Computed values

Crystal; Symmetry; Functional; Log moment slope with log volume; Hydrostatic bulk modulus [GPa]
Ba₃Cu₂O₉Ru; No. 164; r2SCAN meta-GGA; -1.48; 126